DFT results

Task: estimate the OFR2 result for BaLaCuO4 (No. 107).
Answer: atomic volume 13.7 Å³/atom

Q: What does PBE0 give for HfSnS2Se2 (P-3m1) (-0.5% biaxial strain in the (0001) plane)?
A: The computed Eg^dir is 2.311 eV.